With r2SCAN+rVV10, we obtain for monoclinic Y6CTe3Se2 in C2/m, no. 12 an elastic constant (C46) of 19.2 GPa.